DFT results

Formula, Symmetry, Case, Method, IP [eV], lab value
ScCuS2, P3m1, "(11-20) surface, 5.6 Å film", r2SCAN, 5.1, -
Ga3P2As(11-20) slab, "P3m1, trigonal", 7.9 Å thick film, PBEsol, 5.3, -
MgCd2Te3(0 1 0) slab, "Imm2, orthorhombic", 20.6 Å thick film, PBE+D3, 5.5, -
rock-salt PbTe(0 0 1) slab, -, 16.1 Å thick film, PW91, 4.6, PbTe (Fm-3m): ionisation energy 5 eV (sum of gap and electron affinity)